First-principles data

- vacancy on a W site near the interface of amorphous HfO2 on monolayer WSe2, 3.2 Å into the monolayer WSe2 from interface 2, at a site bonded to 6 Se, Fermi level at the VBM of monolayer WSe2, against bcc W: r2SCAN+rVV10 (remark: one site in one model; the carrier is trapped on other atoms nearby; not converged with the cell's size; not checked against measurements) defect formation energy E_f for q = -3 6.81 eV, defect formation energy E_f for q = -4 7.96 eV
- CH2CH(CH2)N adsorbed on Al-terminated NiAl(100): r2SCAN+rVV10//rev-vdW-DF2 (remark: the same calculation in rev-vdW-DF2 missed its lab check) formation energy relative to CH4(g), NH3(g) and H2(g) 1.25 eV
- Al/Ru-terminated RuAl(110) with adsorbed cyclo-CCHCHCHCH: RPBE//rev-vdW-DF2 (remark: the same calculation in rev-vdW-DF2 missed its lab check) E_f (vs. CH4(g), H2(g)) 6.48 eV
- Si vacancy near the SiO2/4H-SiC(11-20) interface, 6.8 Å into the 4H-SiC from interface 1, at a site bonded to 4 C, Fermi level at the VBM of 4H-SiC, against Si: HSE06 (remark: one site in one model; not checked against measurements) defect formation energy E_f for q = -1 9.46 eV, defect formation energy E_f for q = -2 11.97 eV, defect formation energy E_f for q = -3 14.83 eV, defect formation energy E_f for q = -4 18.16 eV
- Mo(cyclo[CCHCHCHCH]) adsorbed on Mo/Si-terminated tetragonal MoSi2(110): rev-vdW-DF2 (remark: this method missed its lab check) reaction energy of formation from solid molybdenum, gaseous CH4 and gaseous H2 5.56 eV
- Ga on Si's site near the interface of Si3N4 on the polar faces of Al0.25Ga0.75N, 1.9 Å into the amorphous Si3N4 from interface 1, the metal face, (0001), of Al0.25Ga0.75N against Si3N4, at a site bonded to 4 N, Fermi level at the VBM of Al0.25Ga0.75N, against α-Ga and Si: HISS (remark: one site in one model; includes a wider rearrangement of the stack; the defect moves or rebonds away from this site; a hybrid's energy for a metal is a doubtful reference; not checked against measurements) defect formation energy E_f for q = +1 1.42 eV
- a Ga vacancy near the interface of Al2O3 on Ga-terminated GaAs(001), 0.1 Å into the GaAs from interface 1, the upper cation-terminated (001) face of GaAs against Al2O3, at a site bonded to 2 As + 3 O, Fermi level at the VBM of GaAs, against α-Ga: HSE06 (remark: one site in one model; includes a wider rearrangement of the stack; a hybrid's energy for a metal is a doubtful reference; not checked against measurements) defect formation energy E_f for q = -1 3.08 eV
- SiH2Cl adsorbed on Si-terminated Mo3Si(110) precovered with 8.9 Si per nm², 1.35 nm² cell: optB88-vdW//rev-vdW-DF2 (remark: the same calculation in rev-vdW-DF2 missed its lab check on clean surfaces) formation energy relative to SiH4(g), HCl(g) and H2(g) -1.60 eV, ΔΔE_ads vs. clean surface (positive = weaker binding) 0.33 eV